Computed values

| Formula | Symmetry | System | Theory | Result |
|---|---|---|---|---|
| rhombohedral BeGePAs | R3m | (11-20) surface plane, 3.8 Å slab | DFT-PBEsol | ⟨dNN⟩ 2.189 Å; film thickness (nucleus to nucleus) 2.518 Å; minimum atomic pair distance r_min 2.156 Å |
| Fe3Co2Ni | P4/mmm | (110) surface, 4.1 Å film | DFT-PBE | ⟨dNN⟩ 2.373 Å; film thickness (nucleus to nucleus) 2.130 Å; minimum atomic pair distance r_min 2.366 Å |
| Si3C2Ge | I-4m2 | (100) surface, 4.9 Å film | DFT-r2SCAN | ⟨dNN⟩ 1.948 Å; film thickness (nucleus to nucleus) 4.608 Å; minimum atomic pair distance r_min 1.824 Å |
| monoclinic In2SeS | P2_1/m | free-standing 2D crystal, 1L | PBE+D3(BJ) | ⟨dNN⟩ 2.601 Å; out-of-plane distance between the outermost atoms 3.445 Å; length of lattice vector a 3.966 Å; b 11.03 Å |
| hexagonal actinium nitride (AcN) | P6_3mc | (10-10) surface plane, 11.0 Å slab | DFT-r2SCAN | ⟨dNN⟩ 2.431 Å; film thickness (nucleus to nucleus) 8.692 Å; minimum atomic pair distance r_min 2.287 Å |
| rucklidgeite (PbBi2Te4) | R-3m | sheet, 2 layers | rev-vdW-DF2 | ⟨dNN⟩ 3.145 Å; out-of-plane distance between the outermost atoms 25.48 Å; avg. interlayer spacing 14.11 Å |
| rhombohedral magnesium silicon nitride (MgSiN2) | R-3m | (11-20) surface plane, 5.7 Å slab | DFT-r2SCAN | ⟨dNN⟩ 1.831 Å; film thickness (nucleus to nucleus) 4.865 Å; minimum atomic pair distance r_min 1.722 Å |
| CsCl-type ScRu | - | (110) surface plane, 13.6 Å slab | DFT-PBE | ⟨dNN⟩ 2.746 Å; film thickness (nucleus to nucleus) 11.30 Å; minimum atomic pair distance r_min 2.726 Å |
| W2Mo5 | - | (0001)-oriented film, t_film ≈ 13 Å, surface ∥ parent {111}_cubic, outermost Mo → Re | DFT-PBEsol | ⟨dNN⟩ 2.603 Å; out-of-plane distance between the outermost atoms 11.15 Å; nearest-neighbor distance between a substituted site and the rest of the film 2.425 Å |
| hexagonal HfZr | P-6m2 | (11-20) surface plane, 4.8 Å slab | DFT-PBEsol | ⟨dNN⟩ 2.938 Å; film thickness (nucleus to nucleus) 3.010 Å; minimum atomic pair distance r_min 2.907 Å |
| Ta2O5 | Pmmn | (010) surface, 6.6 Å film | DFT-PBE | ⟨dNN⟩ 1.939 Å; film thickness (nucleus to nucleus) 4.564 Å; minimum atomic pair distance r_min 1.892 Å |
| rhombohedral ZrTaCN | R3m | (11-20) surface plane, 6.4 Å slab | DFT-PBE | ⟨dNN⟩ 2.111 Å; film thickness (nucleus to nucleus) 4.823 Å; minimum atomic pair distance r_min 2.025 Å |